DFT results

crystal	system	theory	remark	result
gas-phase reaction Si(OCH3)3(CH2CH2CH3) + Si(NH2)4 → Si(NH2)(OCH3)2(CH2CH2CH3) + Si(NH2)3(OCH3)	second reactant: a molecular model of an amino group; surface modeled: silicon nitride	PW6B95-D3(BJ)//ωB97X-D3(BJ)	not checked against measurements; a lower saddle may exist	transition-state enthalpy at 298 K (relative to the separated reactants, singlet path, step 2 of 2) 66.7 kJ/mol
an N dangling bond (backed by three Ga) with added H near the interface of SiO2 on GaN(1-100)	1.0 Å into the GaN from interface 1	HSE	one site in one model	net spin moment (charge state 0) 0.00 μB
amorphous Ta2O5 with 4.7 OH per 100 Å² of surface	H2 adsorbed on a full inhibitor layer of acetylacetone (enol) (bound by Hacac + OH* → C5H7O2* + H2O; 3.1 per nm²), 1.27 nm² surface unit cell, gas-phase pressure of 10 Pa	transition-state theory on rev-vdW-DF2//r2SCAN+rVV10	r2SCAN+rVV10 missed its lab check on layers' densities and losses; one patch of a glass that a learned potential made; the slab has a lower form	log10 of the equilibrium fractional coverage by the intact molecule, ignoring reactions (250 °C) -7.2
Al(C2H5)F* dissociation to Al(C2H5)* + F* on the NiAl(110) surface exposing both Al and Ni	-	harmonic transition-state theory on rev-vdW-DF2	this method missed its lab check on barriers	log10 of the forward rate constant in s⁻¹ (200 °C) 5.2; log10 of the forward rate constant in s⁻¹ (300 °C) 6.8; log10 of the forward rate constant in s⁻¹ (400 °C) 7.8; log10 of the backward rate constant in s⁻¹ (300 °C, per site at unit coverages) 13.1